Simulation summary

InGa3As3Sb (R3m), Cd substituting for Ga (site 1 of 3), 1 in 12 by DFT-PBEsol → mean density of states in a window of roughly ±0.4 eV centred on E$_F$ 0.091 states/eV per atom
tetragonal Ti$_8$AlC$_4$ (I4/m), neutral V$_\text{Ti}$ (site 2 of 2), 26-atom host supercell by DFT-r2SCAN → mean density of states in a window of roughly ±0.4 eV centred on E$_F$ 0.610 states/eV per atom
Nb7Au (P4/mmm), neutral B interstitial, 32-atom cell by DFT (LDA) → mean density of states in a window of roughly ±0.4 eV centred on E$_F$ 0.881 states/eV per atom
CrCo2Ga (P4/mmm), neutral H interstitial, 32-atom cell by DFT-PBEsol → mean density of states in a window of roughly ±0.4 eV centred on E$_F$ 0.837 states/eV per atom
Y2Ni4AuAs3 (P-4m2), neutral Y vacancy, 30-atom cell by DFT-r2SCAN → mean density of states in a window of roughly ±0.4 eV centred on E$_F$ 0.595 states/eV per atom
Cr2Pd4AgAu (I4/mmm) by optB86b-vdW → mean density of states in a window of roughly ±0.4 eV centred on E$_F$ 0.908 states/eV per atom, spin polarization P close to the Fermi level 69.89 %, maximum site-projected spin moment 3.308 Bohr magnetons
hexagonal Mn$_3$Co (P6$_3$/mmc), Fe$_\text{Mn}$, substituted fraction x = 1/18 by DFT-PBEsol → mean density of states in a window of roughly ±0.4 eV centred on E$_F$ 1.079 states/eV per atom
In4GaTe3Se2 (Cm), neutral Se vacancy (next to 3 Ga and 3 In), 30-atom cell by vdW-DF-cx → mean density of states in a window of roughly ±0.4 eV centred on E$_F$ 0.359 states/eV per atom